First-principles data

| Formula | Symmetry | Case | experiment | Method | Remark | Result |
|---|---|---|---|---|---|---|
| Fe2PtAlC | P4/mmm | on the lattice of Fe2NiAlC | - | HSE | - | net spin moment 1.00 μB/atom |
| WCo2 | Fd-3m | spins ferromagnetic | - | r²SCAN | doubtful: it includes the strain energy of another functional's geometry | formation energy per atom 0.12 eV/atom |
| C16H4F6N2S2 | No. 2 | - | - | DFT-LDA | doubtful: it includes the strain energy of another functional's geometry | formation energy per atom -0.38 eV/atom |
| ordered In0.875Al0.125Sb | No. 38 | uniaxially strained by -3% along [010] | - | PET-OMat-S (machine-learned potential) | - | volume per atom 35.2 Å3/atom |
| Nb5Mn4Co | No. 123 | - | - | r²SCAN | doubtful: it includes the strain energy of another functional's geometry | formation energy per atom -0.01 eV/atom |
| Mn2Co3Pt2Ni | No. 119 | - | - | PET-OMat-S (machine-learned potential) | - | polycrystalline shear modulus in the Voigt-Reuss-Hill approximation 150.3 GPa; E_Hill 370.5 GPa; second-order elastic constant C11 342.5 GPa; second-order elastic constant C12 165.6 GPa; second-order elastic constant C13 173.0 GPa; second-order elastic constant C33 372.8 GPa |
| La6InPb2 | P-62m | - | - | r²SCAN | - | crystallographic density D_x 7.279 g/cm^3; average nearest-neighbor distance 3.356 Å; length of lattice vector a 8.851 Å; cell parameter along the c axis 4.582 Å; ⟨d⟩ from the Pb site to its 9 NNs 3.435 Å |
| La2Pt3Hg3 | No. 38 | biaxial ε_∥ = -2.4%, (001) plane | - | GGA-PBEsol | - | volume per atom 21.9 Å3/atom |
| Pd2Si5GeP4 | No. 1 | uniaxially strained by -3% along [010] | - | r²SCAN | - | strain energy per atom 9.359 meV atom⁻¹; tension-positive uniaxial stress -5.727 GPa |
| CaBi2ZrO6 | No. 187 | - | - | HSE | - | theoretical lowest direct bandgap 1.559 eV |
| FeCu2 | No. 69 | constrained to the FeIr2 lattice | - | GGA-PBEsol | - | mean density of states in a window of roughly ±0.4 eV centred on E_F 1.334 states/eV per atom; largest local spin magnetic moment μ_spin 2.640 μB; E_MCA (positive: easy axis, negative: easy plane) 0.157 meV atom⁻¹; magnetocrystalline anisotropy constant K (K > 0 for an easy axis) 1.933 MJ/m³; μ_orb of the most magnetic element 0.112 μB |
| V2Si2O7 | No. 227 | - | - | optB88-vdW | - | largest local spin magnetic moment μ_spin 1.896 μB |
| V3NP | No. 140 | - | V3NP (filled Re3B type, Cmcm): band gap 0 eV (a metal, no gap) | GGA-PBEsol | - | theoretical electronic band gap 0.00 eV |
| wolframite-type nickel(II) molybdate | - | under 5 GPa | - | HSE | - | volume per atom 10.3 Å3/atom |
| Ba2PBr | R-3m | - | - | PBEsol+D3(BJ) | - | volume per atom 34.1 Å3/atom |
| MnCo3 | No. 123 | - | - | MACE-MPA-0 (machine-learned potential) | - | formation energy per atom 0.06 eV/atom |
| ordered Ta2.5Nb0.5S4 | No. 6 | under 4.5 GPa | - | vdW-DF-cx | - | mean density of states in a window of roughly ±0.4 eV centred on E_F 0.385 states/eV per atom |
| half-Heusler HoNiBi | - | - | - | WC | - | mean density of states in a window of roughly ±0.2 eV centred on E_F 5.913 states/eV per atom; Fermi velocity averaged over the Fermi surface 0.298 10⁵ m/s; spin polarisation of the electronic states near the Fermi level -96.70 %; largest local spin magnetic moment μ_spin 3.675 μB |
| ZrSnPt3Se10 | No. 156 | - | - | DFT-LDA | - | theoretical electronic band gap 0.00 eV |
| Co2MnNi6 | C2/m | - | - | MACE-MPA-0 (machine-learned potential) | - | polycrystalline shear modulus in the Voigt-Reuss-Hill approximation 97.48 GPa; E_Hill 249.3 GPa; Poisson's ratio (Voigt–Reuss–Hill average) 0.279; aggregate compressional wave velocity V_P 6.057 km s⁻¹; transverse sound velocity v_t of the polycrystalline aggregate 3.354 km s⁻¹; θ_D from the mean sound velocity 497.5 K |
| C6H12N2PdS4 | No. 2 | biaxial ε_∥ = -3%, (100) plane | - | PBEsol+DMFT | - | max. long-lived d moment (PM state) 0.000 μB; maximum short-time (τ = 0) d-shell moment 0.800 μB |
| Co13Fe3 | Amm2 | - | - | MACE-MPA-0 (machine-learned potential) | without LO-TO splitting | top zone-centre optical mode 229 cm^-1 |
| Cs2AgCuTe2 | No. 187 | - | - | AM05 | - | second-order elastic constant C13 12.98 GPa; second-order elastic constant C33 37.50 GPa; second-order elastic constant C44 13.53 GPa; Poisson's ratio (Voigt–Reuss–Hill average) 0.265; aggregate compressional wave velocity V_P 3.079 km s⁻¹; transverse sound velocity v_t of the polycrystalline aggregate 1.740 km s⁻¹ |
| ZnCd4S3Se2 | R3m | - | - | GGA-PBEsol | - | formation energy per atom -0.61 eV/atom |
| BaCaP | No. 129 | - | - | HSE | - | wavenumber of the lowest-lying optical phonon at the Brillouin zone centre (negative if imaginary) 48.78 cm^-1 |
| TiMnAs | No. 189 | 120° spin configuration | - | GGA-PBEsol | - | net spin moment 0.00 μB/atom |
| RuCuAl4 | No. 12 | uniaxially strained by -3% along [100] | - | r²SCAN | - | longest Cu–neighbour distance in the first coordination sphere 3.204 Å; mean lateral strain ε_lat 1.071 % |
| ordered Ta0.5Nb0.5Se4 | No. 89 | - | - | AM05 | - | mean density of states in a window of roughly ±0.2 eV centred on E_F 0.254 states/eV per atom |
| Y5Ti3N8 | No. 139 | ordering with C2/m symmetry, 58% of pairs unlike | - | DFT-LDA | doubtful: it includes the strain energy of another functional's geometry | energy relative to the R-3m ordering 78.52 meV atom⁻¹ |
| ordered In0.5Ga0.5B2 | No. 71 | - | - | MACE-MPA-0 (machine-learned potential) | doubtful: it relaxed to a cell whose proportions differ from the given one's by over 8% | formation energy per atom 0.47 eV/atom |
| CsY2TlTe4 | No. 187 | - | - | HSE | - | theoretical lowest direct bandgap 2.569 eV; hole effective mass m_h* harmonically averaged over directions 0.629 m_0 |
| Ta2AgO6 | No. 2 | - | - | r²SCAN | doubtful: a missing or small moment may come from starting with too little spin, or none | reflectivity at 589 nm 15.30 %; n at 589 nm 2.228; imaginary refractive index (589 nm) 0.319 |